First-principles data

Q: What does r2SCAN + Landauer transport give for the (30-31) twin boundary in WC-type WC (remark: this method missed its lab check on pure metals' clean boundaries)?
A: The specific resistance (resistance × area) is 20.2 fΩ m², the mean electron reflection probability is 84.6 % and the G/A (Landauer) is 0.04192 ×10¹⁵ S/m².

Task: estimate the PBEsol + Landauer transport result for the (10-11)[1-210] symmetric tilt grain boundary in AlB2-type TiB2 (remark: the same calculation in r2SCAN missed its lab check on pure metals' clean boundaries).
Answer: specific resistance (resistance × area) 1.81 fΩ m², mean electron reflection probability 37.1 % and G/A (Landauer) 0.2055 ×10¹⁵ S/m²

Q: What does PBEsol + spin-orbit coupling + Landauer transport give for the Σ9 (221)[1-10] symmetric tilt grain boundary in rock-salt TaC (remark: the same calculation in r2SCAN missed its lab check on pure metals' clean boundaries)?
A: The specific resistance (resistance × area) is 1.34 fΩ m², the mean electron reflection probability is 60.0 % and the G/A (Landauer) is 0.4467 ×10¹⁵ S/m².

Task: estimate the PBEsol + Landauer transport result for the TaC(001)/Rh(111) (rock-salt/fcc) heterostructure (listed bottom to top, common cell with 3:5 surface unit cells, peak strain 2.2%, successive crystals' close-packed directions rotated 14°) (remark: the same calculation in r2SCAN missed its lab check on sharp joins of pure metals; an idealized interface).
Answer: specific resistance (resistance × area) 1.29 fΩ m², average electron backscattering probability at the interface for incidence from the lower TaC 47.8 %, 1 − T̄ for electrons incident from the upper Rh (T̄ = mean transmission probability) 78.2 % and G/A (Landauer) 0.4877 ×10¹⁵ S/m²

Q: What does r2SCAN + Landauer transport give for the Σ11 (332)[1-10] symmetric tilt grain boundary in fcc Ir (remark: this method missed its lab check)?
A: The specific resistance (resistance × area) is 0.492 fΩ m², the mean electron reflection probability is 48.6 % and the G/A (Landauer) is 0.9887 ×10¹⁵ S/m².

Q: What does PBEsol + Landauer transport give for the asymmetric 46.4° grain boundary (12 -11 5)/(16 -3 -5) (Σ29) in L12 Al3Sc (remark: the same calculation in r2SCAN missed its lab check on pure metals' clean boundaries)?
A: The specific resistance (resistance × area) is 1.82 fΩ m², the ⟨R⟩ for electrons impinging from the (12 -11 5) grain is 50.5 %, the ⟨R⟩ for electrons impinging from the (16 -3 -5) grain is 51.7 % and the G/A (Landauer) is 0.2810 ×10¹⁵ S/m².

Task: estimate the PBEsol + Landauer transport result for the bcc Mo(110) / 4 atomic planes of hcp Ti(0001) / hcp Ru(0001) junction (listed from the bottom up, matched at 11:10:12 surface cells, strained by up to 3.6%, each crystal's close-packed rows turned from the last one's by 0° then 28°) (remark: the same calculation in r2SCAN missed its lab check on sharp joins of pure metals; an idealized interface).
Answer: specific resistance (resistance × area) 2.46 fΩ m², mean electron reflection probability for incidence from the lower Mo 73.9 %, 1 − T̄ for electrons incident from the upper Ru (T̄ = mean transmission probability) 81.1 % and G/A (Landauer) 0.3156 ×10¹⁵ S/m²

Q: What does r2SCAN + Landauer transport give for the Σ57 (227)[1-10] symmetric tilt grain boundary in fcc Al (remark: this method missed its lab check)?
A: The specific resistance (resistance × area) is 0.310 fΩ m², the mean electron reflection probability is 30.9 % and the G/A (Landauer) is 0.9968 ×10¹⁵ S/m².

Task: estimate the LAK + Landauer transport result for 15 atomic planes of N-terminated cubic (rock-salt) TiN(111) sandwiched between two fcc Rh(111) electrodes (stacking sequence from the bottom, 9:7:9 surface-cell match, coherency strain at most 1.2%, relative azimuthal rotation of close-packed rows between neighbours 19° then 19°, twin relationship between the leads) (remark: the same calculation in r2SCAN missed its lab check on sharp joins of pure metals; an idealized interface).
Answer: specific resistance (resistance × area) 2.67 fΩ m², mean electron reflection probability 85.6 % and G/A (Landauer) 0.3212 ×10¹⁵ S/m²

Task: estimate the LAK + Landauer transport result for the hcp Ru(0001) / Mo-terminated W5Si3-type Mo5Si3(110) junction (listed bottom to top, common cell with 16:3 surface unit cells, peak strain 1.3%, successive crystals' close-packed directions rotated 9°) (remark: the same calculation in r2SCAN missed its lab check on sharp joins of pure metals; an idealized interface; a lower structure may exist).
Answer: specific resistance (resistance × area) 2.07 fΩ m², mean electron reflection probability for incidence from the lower Ru 83.0 %, mean interface reflection probability for electrons from the upper Mo₅Si₃ 36.7 % and G/A (Landauer) 0.2889 ×10¹⁵ S/m²

Q: What does PBEsol + spin-orbit coupling + Landauer transport give for the (10-16)[1-210] symmetrical tilt boundary in hexagonal close-packed osmium (remark: the same calculation in r2SCAN missed its lab check)?
A: The specific resistance (resistance × area) is 1.02 fΩ m², the mean electron reflection probability is 59.1 % and the G/A (Landauer) is 0.5789 ×10¹⁵ S/m².

Task: estimate the LAK + Landauer transport result for the (221)[1-10] symmetric tilt grain boundary in C11b WSi₂ (remark: the same calculation in r2SCAN missed its lab check on pure metals' clean boundaries; sensitive to the cell, as the crystal has few channels).
Answer: specific resistance (resistance × area) 18.5 fΩ m², mean electron reflection probability 70.8 % and G/A (Landauer) 0.03821 ×10¹⁵ S/m²

Q: What does PBEsol + Landauer transport give for the asymmetric 68° (-2 1 1 3)/(-2 1 1 -8) grain boundary in hcp Ru (remark: the same calculation in r2SCAN missed its lab check)?
A: The specific resistance (resistance × area) is 0.683 fΩ m², the ⟨R⟩ for electrons impinging from the (-2 1 1 3) grain is 54.5 %, the ⟨R⟩ for electrons impinging from the (-2 1 1 -8) grain is 54.0 % and the G/A (Landauer) is 0.7941 ×10¹⁵ S/m².

Task: estimate the LAK + Landauer transport result for the asymmetric 54.0° grain boundary (-2 -11 8)/(-4 -1 2) (Σ63) in CsCl-type RuAl (remark: the same calculation in r2SCAN missed its lab check on pure metals' clean boundaries; a lower structure may exist; a form of nearly equal energy has another resistance).
Answer: specific resistance (resistance × area) 1.73 fΩ m², ⟨R⟩ for electrons impinging from the (-2 -11 8) grain 70.2 %, ⟨R⟩ for electrons impinging from the (-4 -1 2) grain 69.8 % and G/A (Landauer) 0.4051 ×10¹⁵ S/m²

Q: What does LAK + Landauer transport give for the fcc Ir(111) / 7 atomic planes of Ta-terminated rock-salt TaN(111) / fcc Ir(111) junction (listed from the bottom up, matched at 4:3:4 surface cells, strained by up to 0.7%, each crystal's close-packed rows turned from the last one's by 30° then 30°, the two leads twinned) (remark: the same calculation in r2SCAN missed its lab check on sharp joins of pure metals; an idealized interface)?
A: The specific resistance (resistance × area) is 1.31 fΩ m², the mean electron reflection probability is 70.8 % and the G/A (Landauer) is 0.5414 ×10¹⁵ S/m².

Task: estimate the PBEsol + Landauer transport result for the Σ19 (32-50)[0001] symmetric tilt grain boundary in hcp Hf (remark: the same calculation in r2SCAN missed its lab check; may depend on the cell's size).
Answer: specific resistance (resistance × area) 1.54 fΩ m², mean electron reflection probability 44.8 % and G/A (Landauer) 0.2913 ×10¹⁵ S/m²

Task: estimate the r2SCAN + Landauer transport result for the L12 Al3Sc(111) / C54 TiSi2(001) junction (listed from the bottom up, matched at 3:4 surface cells, strained by up to 2.7%, close-packed rows parallel, with a the shortest axis and c the longest) (remark: this method missed its lab check on sharp joins of pure metals; an idealized interface).
Answer: specific resistance (resistance × area) 1.96 fΩ m², average electron backscattering probability at the interface for incidence from the lower Al₃Sc 52.8 %, mean interface reflection probability for electrons from the upper TiSi₂ 49.0 % and G/A (Landauer) 0.2594 ×10¹⁵ S/m²

Q: What does PBEsol + spin-orbit coupling + Landauer transport give for the (11-24)[1-100] symmetric tilt grain boundary in hcp Re (remark: the same calculation in r2SCAN missed its lab check)?
A: The specific resistance (resistance × area) is 1.37 fΩ m², the mean electron reflection probability is 57.7 % and the G/A (Landauer) is 0.4224 ×10¹⁵ S/m².

Task: estimate the LAK + Landauer transport result for the Σ67 (337)[1-10] symmetric tilt grain boundary in rock-salt ZrN (remark: the same calculation in r2SCAN missed its lab check on pure metals' clean boundaries; a lower structure may exist).
Answer: specific resistance (resistance × area) 2.20 fΩ m², mean electron reflection probability 71.2 % and G/A (Landauer) 0.3237 ×10¹⁵ S/m²

Q: What does LAK + Landauer transport give for the Σ33 (118)[1-10] symmetric tilt grain boundary in fcc Cu (remark: the same calculation in r2SCAN missed its lab check; may include another fault beside the boundary; a lower structure may exist; may depend on the cell's size)?
A: The specific resistance (resistance × area) is 0.112 fΩ m², the mean electron reflection probability is 11.1 % and the G/A (Landauer) is 0.9942 ×10¹⁵ S/m².

Task: estimate the PBEsol + Landauer transport result for the (30-32)[1-210] symmetrical tilt boundary in hexagonal close-packed zirconium (remark: the same calculation in r2SCAN missed its lab check; a lower structure may exist; may depend on the cell's size).
Answer: specific resistance (resistance × area) 2.19 fΩ m², mean electron reflection probability 53.7 % and G/A (Landauer) 0.2447 ×10¹⁵ S/m²

Task: estimate the PBEsol + Landauer transport result for the fluorite-type CoSi₂(111)/C (11.4 nm⁻²)/CoSi₂(111) junction with both leads Si-terminated (aligned leads with parallel close-packed rows, layers given bottom to top) (remark: the same calculation in r2SCAN missed its lab check on sharp joins of pure metals; an idealized interface; a lower structure may exist).
Answer: specific resistance (resistance × area) 2.65 fΩ m², mean electron reflection probability 68.9 % and G/A (Landauer) 0.2602 ×10¹⁵ S/m²

Task: estimate the r2SCAN + Landauer transport result for the W2N (fcc metal with ordered N in half of its octahedral holes)(001) / bcc W(110) junction (listed bottom to top, common cell with 3:8 surface unit cells, peak strain 2.3%, successive crystals' close-packed directions rotated 8°) (remark: this method missed its lab check on sharp joins of pure metals; an idealized interface; may not be converged; it has moments that may be an artifact; a lower structure may exist).
Answer: specific resistance (resistance × area) 3.26 fΩ m², average electron backscattering probability at the interface for incidence from the lower W₂N 70.0 %, 1 − T̄ for electrons incident from the upper W (T̄ = mean transmission probability) 73.3 % and G/A (Landauer) 0.2199 ×10¹⁵ S/m²

Task: estimate the PBEsol + Landauer transport result for the Σ3 (774)//(558) asymmetric tilt boundary about [1-10] in body-centered cubic molybdenum (remark: the same calculation in r2SCAN missed its lab check).
Answer: specific resistance (resistance × area) 0.825 fΩ m², mean electron reflection probability 50.6 % and G/A (Landauer) 0.6137 ×10¹⁵ S/m²